Calculations on interstitial B in VSi2 (space group P6222) (most stable site, B next to 4 Si and 4 V) with DFT (r2SCAN) yield a shortest B-Si distance of 1.95 Å, a shortest B-V distance of 2.46 Å and a distance of B from the nearest ideal Si site of 1.66 Å.